SnSiO3 (R-3) / AMSET without the carriers' screening of phonons (r²SCAN's bands fitted to HSE06's, with spin-orbit coupling) / mobility of electrons at 900 K by AMSET 4 cm²/(V s) / Seebeck coefficient with 10¹⁹ electrons per cm³ at 900 K by AMSET -511 μV/K / mobility of electrons at 900 K by AMSET along the second-best axis 5 cm²/(V s) / rate at which polar phonons scatter electrons in the pure crystal at 900 K 427.4 per ps / share of polar phonons in the pure crystal's scattering of electrons at 900 K 77 % / conductivity with 10¹⁹ electrons per cm³ at 900 K by AMSET 5 S/cm
Ca2 Ge1 O4 (Pnma) / AMSET without the carriers' screening of phonons (r²SCAN's bands fitted to HSE06's, with spin-orbit coupling) / mobility of electrons at 900 K by AMSET 6 cm²/(V s) / peak power factor with electrons at 900 K by AMSET 2.0 μW/(cm K²) / Seebeck coefficient with 10¹⁹ electrons per cm³ at 900 K by AMSET -323 μV/K / peak figure of merit with electrons at 900 K for an assumed lattice 0.15 / mobility of electrons at 900 K by AMSET along the second-best axis 6 cm²/(V s) / rate at which polar phonons scatter electrons in the pure crystal at 900 K 555.9 per ps
Bi2 O2 Sr5 (P4/mmm) / AMSET without the carriers' screening of phonons (r²SCAN's bands fitted to HSE06's, with spin-orbit coupling) / mobility of electrons at 900 K by AMSET 21 cm²/(V s) / peak power factor with electrons at 900 K by AMSET 3.9 μW/(cm K²) / Seebeck coefficient with 10¹⁹ electrons per cm³ at 900 K by AMSET -288 μV/K / peak figure of merit with electrons at 900 K for an assumed lattice 0.29 / mobility of electrons at 900 K by AMSET along the second-best axis 7 cm²/(V s) / rate at which polar phonons scatter electrons in the pure crystal at 900 K 323.4 per ps
1T-SnSe₂ / AMSET without the carriers' screening of phonons (r²SCAN's bands fitted to HSE06's, with spin-orbit coupling) / mobility of electrons at 900 K by AMSET 29 cm²/(V s) / peak power factor with electrons at 900 K by AMSET 27.8 μW/(cm K²) / Seebeck coefficient with 10¹⁹ electrons per cm³ at 900 K by AMSET -435 μV/K / peak figure of merit with electrons at 900 K for an assumed lattice 1.33 / mobility of electrons at 900 K by AMSET along the second-best axis 32 cm²/(V s) / rate at which polar phonons scatter electrons in the pure crystal at 900 K 160.9 per ps
Bi1 La3 O7 (Cmcm) / AMSET without the carriers' screening of phonons (r²SCAN's bands fitted to HSE06's, with spin-orbit coupling) / mobility of electrons at 900 K by AMSET 3 cm²/(V s) / peak power factor with electrons at 900 K by AMSET 1.5 μW/(cm K²) / Seebeck coefficient with 10¹⁹ electrons per cm³ at 900 K by AMSET -383 μV/K / peak figure of merit with electrons at 900 K for an assumed lattice 0.13 / mobility of electrons at 900 K by AMSET along the second-best axis 3 cm²/(V s) / rate at which polar phonons scatter electrons in the pure crystal at 900 K 710.5 per ps
Mg1 Se3 Zn2 (Cmc2₁), temperature: 900, bands: hse06, carriers: electrons, doping: 19 / AMSET without the carriers' screening of phonons (r²SCAN's bands fitted to HSE06's, with spin-orbit coupling) / mobility of electrons at 900 K by AMSET 60 cm²/(V s) / mobility of electrons at 900 K by AMSET along the second-best axis 57 cm²/(V s) / share of polar phonons in the pure crystal's scattering of electrons at 900 K 96 % / rate at which polar phonons scatter electrons in the pure crystal at 900 K 150.7 per ps / mobility with 10¹⁹ electrons per cm³ at 900 K by AMSET 51 cm²/(V s) / conductivity with 10¹⁹ electrons per cm³ at 900 K by AMSET 81 S/cm
β-CdIn₂Se₄ (I4̄) / AMSET without the carriers' screening of phonons (r²SCAN's bands fitted to HSE06's, with spin-orbit coupling) / mobility of electrons at 900 K by AMSET 67 cm²/(V s) / peak power factor with electrons at 900 K by AMSET 4.7 μW/(cm K²) / Seebeck coefficient with 10¹⁹ electrons per cm³ at 900 K by AMSET -215 μV/K / peak figure of merit with electrons at 900 K for an assumed lattice 0.33 / mobility of electrons at 900 K by AMSET along the second-best axis 71 cm²/(V s) / rate at which polar phonons scatter electrons in the pure crystal at 900 K 136.3 per ps
Mg3 O8 V2 (Cmce) / AMSET without the carriers' screening of phonons (r²SCAN's bands fitted to HSE06's, with spin-orbit coupling) / mobility of electrons at 900 K by AMSET 0.0 cm²/(V s) / peak power factor with electrons at 900 K by AMSET 0.7 μW/(cm K²) / Seebeck coefficient with 10¹⁹ electrons per cm³ at 900 K by AMSET -642 μV/K / peak figure of merit with electrons at 900 K for an assumed lattice 0.07 / mobility of electrons at 900 K by AMSET along the second-best axis 0.0 cm²/(V s) / rate at which polar phonons scatter electrons in the pure crystal at 900 K 933.1 per ps
K2NiF4-type Ba₂ZrO₄ / AMSET without the carriers' screening of phonons (r²SCAN's bands fitted to HSE06's, with spin-orbit coupling) / mobility of electrons at 900 K by AMSET 4 cm²/(V s) / peak power factor with electrons at 900 K by AMSET 3.5 μW/(cm K²) / Seebeck coefficient with 10¹⁹ electrons per cm³ at 900 K by AMSET -408 μV/K / peak figure of merit with electrons at 900 K for an assumed lattice 0.25 / mobility of electrons at 900 K by AMSET along the second-best axis 6 cm²/(V s) / rate at which polar phonons scatter electrons in the pure crystal at 900 K 748.0 per ps